ωB97M-V//ωB97X-D3(BJ) gives gaseous TiH(vinyl)3 (name: hydridotrivinyltitanium) a hydrogen 1s content of the orbital vacated by vertical electron removal of 52 %, a titanium 3d content of the orbital vacated by vertical electron removal of 24 %, a carbon 2p content of the orbital vacated by vertical electron removal of 15 %, a titanium 4s content of the orbital vacated by vertical electron removal of 6 % and a r_rms of the orbital vacated on vertical ionisation of 1.8 Å.